DFT results

amorphous InGaZnO4 with 6.9 OH/nm², reaction O-H* + O-Zr(NEtMe)3* → (O)2Zr(NEtMe)2* + HNEtMe (later ligand exchange; following O-H* + Zr(NEtMe)4 → O-Zr(NEtMe)3* + HNEtMe; the grafted Zr is bonded to one O and one OH of the surface), 1.16 nm² surface cell by RPBE//r2SCAN+rVV10 (remark: not checked against measurements; one patch of a glass that a learned potential made) => overall reaction energy to separated products, best site found -0.96 eV
the reaction CH2CHC(CCH)CHC* + O* → CHCHC(CCH)CHC* + OH* on Ru(10-15) by r2SCAN+rVV10//rev-vdW-DF2 (remark: not checked against measurements) => reaction energy relative to isolated adsorbed species, without coadsorbate interactions 0.36 eV
Hf2Si2O5N2 in non-crystalline form, reaction Si-O + HF → Si-F + H-O of one molecule with one Si-O bond, attack on Si bonded to 1 O and 3 N, cleaving one typical 1.63 Å bond to O that bridges 2 Si at 132° by r2SCAN+rVV10 (remark: this method missed its lab check on reaction energies; a learned potential made the glass; the search is unsure in glasses with a metal; the molecule splits at another bond first; the attacked bond doesn't fully break) => Δ_rE relative to the infinitely separated molecule and glass, negative if exoergic 0.10 eV
reaction Ta(HN(CH3)2)(N(CH3)2)4N* → Ta(N(CH3)2)4N* + HN(CH3)2* on N-terminated ε-TaN(10-11) by rev-vdW-DF2 (remark: this method puts whole depositions too far uphill) => reaction energy relative to isolated adsorbed species, without coadsorbate interactions -2.79 eV
surface dissociation step COOH* + * → CO2* + H* on Al/Co-terminated CoAl(110) by optB88-vdW//rev-vdW-DF2 (remark: not checked against measurements) => reaction energy relative to isolated adsorbed species, without coadsorbate interactions -0.55 eV
amorphous TiO2 with 4.1 OH/nm², reaction O-[C3H9Si]* + HfCl4 → O-HfCl3* + [C3H9Si]Cl at a full inhibitor layer of (dimethylamino)trimethylsilane (bound by SiMe3(NMe2) + H* → SiC3H9* + C2H7N; 3.4 per nm²), 1.46 nm² supercell by r2SCAN+rVV10 (remark: not checked against measurements; includes a rearrangement of the surface; one patch of a glass that a learned potential made) => final-state energy with products adsorbed, relative to reactants at infinite separation -1.29 eV
step in which adsorbed CH2CN and adsorbed O react to give adsorbed CHCN and adsorbed OH on W(110) by optB88-vdW//rev-vdW-DF2 (remark: not checked against measurements) => reaction energy relative to isolated adsorbed species, without coadsorbate interactions 1.11 eV
dissociation of adsorbed CH3C into adsorbed CH2C and H on Mo(321) by rev-vdW-DF2 (remark: not checked against measurements) => reaction energy relative to isolated adsorbed species, without coadsorbate interactions -0.57 eV
surface reaction SiIN(C(CH3)(NCH3))(CH3)(ads) → Me-amd(ads) + SiI(ads) on RuSi(110) (CsCl structure type, Ru/Si termination), Me-amd: N,N'-dimethylacetamidinate by rev-vdW-DF2 (remark: not checked against measurements) => reaction energy relative to isolated adsorbed species, without coadsorbate interactions 0.28 eV
bare TiN(100) surface, reaction MeSH → SMe* + H* (by S-H scission, on the surface's metal atoms; MeSH = methanethiol), 1.16 nm² supercell by rev-vdW-DF2//r2SCAN+rVV10 (remark: not checked against measurements) => final-state energy with products adsorbed, relative to reactants at infinite separation -0.90 eV
surface dissociation step HCN* + * → CH* + N* on Al/Sc-terminated Al3Sc(111) by rev-vdW-DF2 (remark: not checked against measurements) => reaction energy relative to isolated adsorbed species, without coadsorbate interactions -0.53 eV
the reaction SiI2* → SiI* + I* on Si-terminated PtSi(011) (axes b < a < c) by RPBE//rev-vdW-DF2 (remark: not checked against measurements) => reaction energy relative to isolated adsorbed species, without coadsorbate interactions -0.61 eV